Simulation summary

formula, case, theory, remark, result
amorphous SiO2 surface bearing 4.1 OH groups per nm², "reaction [C3H8Si]H* + RuO4 → [C3H8Si]ORuO2(OH)* at a full inhibitor layer of (dimethylamino)trimethylsilane (bound by SiMe3(NMe2) + H* → SiC3H9* + C2H7N; 2.8 per nm²), simulation cell cross-section 1.45 nm²", HSE06-D3(BJ)//r2SCAN+rVV10, not checked against measurements; an unconfirmed saddle; one patch of a glass that a learned potential made; the slab has a lower form, "transition-state energy relative to the separated reactants 0.73 eV; E_TS − E_IS, with the adsorbed state as initial state (IS) 1.13 eV"
amorphous Si3N4 with 4.3 NH2 and 4.3 NH per nm², "reaction APTES → SiC9H23NO3* (in which the surface's N-Si bond parts; APTES = (3-aminopropyl)triethoxysilane), 1.16 nm² cell", ωB97M-V//r2SCAN+rVV10, r2SCAN+rVV10 missed its lab check on barriers; its edge-sharing tetrahedra may be unusually reactive; one patch of a glass that a learned potential made; the slab has a lower form, transition-state energy relative to the separated reactants 0.09 eV